First-principles data

TlCr4VS8 (space group Cm) by DFT-r2SCAN -> stiffness coefficient c44 40.3 GPa, stiffness coefficient c55 33.8 GPa, stiffness coefficient c66 40.6 GPa, stiffness coefficient c15 4.9 GPa, stiffness coefficient c25 7.2 GPa, stiffness coefficient c35 15.6 GPa
Sr6PdAu5 (space group Cmmm) by DFT-r2SCAN -> stiffness coefficient c11 69.9 GPa, stiffness coefficient c12 32.3 GPa, stiffness coefficient c13 31.0 GPa, stiffness coefficient c22 69.8 GPa, stiffness coefficient c23 30.6 GPa, stiffness coefficient c33 70.7 GPa